formula & system & theory & interatomic distance from Ni to the ligand's O donor atom [Å] & d(Ni–OH2) [Å] \\
\hline
[Ni(HO₂)₂(H₂O)₄]⁰(aq) & octahedral, triplet, ligand bound by 2 O, protonated at O ×2; ligand, in any protonation state: peroxide & B3LYP-D4/C-PCM with no outer waters & 2.020 & 2.141 \\